Computed values

| crystal | space group | system | method | result |
|---|---|---|---|---|
| Ba2Y3Si2O8F5 | Pba2 | at 600 K | r²SCAN | frequency below which heat is carried in 100 nm grains (50%) 45 cm-1; frequency below which heat is carried in 100 nm grains (90%) 494 cm-1 |
| Bi2OS2 | P4/nmm | - | HSE06 + SOC | undoped Seebeck coefficient with scattering by density of states (300 K) -266 μV/K; undoped Seebeck coefficient with scattering by density of states (600 K) -119 μV/K; undoped Seebeck coefficient with scattering by density of states (900 K) -81 μV/K |